Simulation summary

amorphous InGaZnO4 of low density (4.75 g/cm³), O atom (bonded to 1 In, 1 Ga and 1 Zn at 1.87 to 2.14 Å), defect-free, quenched sample 3 by r²SCAN with semicore states (remark: such values missed their lab check; a learned potential made the glass) → oxygen-17 quadrupolar coupling C_Q 4.89 MHz